Calculated properties

When Sr2CuSbS5 (Cmc21) is calculated with r2SCAN meta-GGA, the Cu 3d orbital occupancy per atom is 9.6, the occupied Cu 3d band center relative to the valence band maximum is -2.20 eV, the Sb 5s orbital occupancy per atom is 1.6, the occupied Sb 5s band center relative to the valence band maximum is -10.10 eV, the Sb 5p orbital occupancy per atom is 2.4 and the S 3p orbital occupancy per atom is 4.9.